{"compound": "SrZnPoO5", "space_group": "C2/c", "method": "r²SCAN", "effective mass of electrons [mₑ]": 0.38}
{"compound": "monoclinic Sc₆SnTe₅", "space_group": "C2/m", "method": "r2SCAN+rVV10", "reflectivity (450 nm) [%]": 31, "reflectivity (550 nm) [%]": 34, "reflectivity (633 nm) [%]": 34, "reflectivity (650 nm) [%]": 33}